{"formula": "As1 Ca2 P1 Rb2", "sg": "#99", "xc": "PBEsol", "CBM effective mass [m₀]": 0.24}
{"formula": "Ge1 Ni1 O6 Y2", "sg": "#148", "xc": "r²SCAN", "CBM effective mass [m₀]": 2.00}
{"formula": "GaTaO4", "sg": "F-43m", "xc": "HSE06", "CBM effective mass [m₀]": 0.72}
{"formula": "Hg1 S1 Se1 Zn1", "sg": "#9", "xc": "r²SCAN", "CBM effective mass [m₀]": 0.08}
{"formula": "Ca1 O8 P2 Sn1", "sg": "#12", "xc": "r²SCAN", "CBM effective mass [m₀]": 0.66}
{"formula": "Al3 As6 In4 P1", "sg": "#160", "xc": "TM", "CBM effective mass [m₀]": 0.07}
{"formula": "ZnGa6SiN8", "sg": "P-42m", "xc": "PBEsol", "CBM effective mass [m₀]": 0.18}
{"formula": "Ga2Al2As3Sb", "sg": "Cmm2", "xc": "r²SCAN", "CBM effective mass [m₀]": 0.10}
{"formula": "ZnPbSn2P3Sb", "sg": "P1", "xc": "HSE06", "CBM effective mass [m₀]": 0.19}
{"formula": "Al2 Ge1 Mg1 O6", "sg": "#146", "xc": "r2SCAN+D3(BJ)-ATM", "CBM effective mass [m₀]": 0.42}
{"formula": "As1 K4 Na2 P1", "sg": "#187", "xc": "PBEsol", "CBM effective mass [m₀]": 0.11}
{"formula": "Fr2KTl3Cl6", "sg": "Amm2", "xc": "HLE17", "CBM effective mass [m₀]": 0.66}